bare Ru(0001) versus amorphous HfO2 with 6.7 OH per nm², initial uptake of tetrakis(dimethylamido)hafnium after the inhibitor chlorotrimethylsilane (100 Pa; a layer with a one-molecule gap in each cell wherever it stays), precursor at 10 Pa by transition-state theory on r²SCAN+rVV10 (no better than guessing on published processes) (remark: this method missed its lab check on sticking probabilities; first steps on ideal surfaces, not a film's selectivity; one patch of a glass that a learned potential made; this approach missed its lab check on selectivity; uptake on HfO2 is rough; uptake on Ru(0001) may be too high) -> log10 of the uptake rate on Ru(0001) over that on HfO2 (150 °C) 0.0, log10 of the uptake rate on Ru(0001) over that on HfO2 (250 °C) 0.0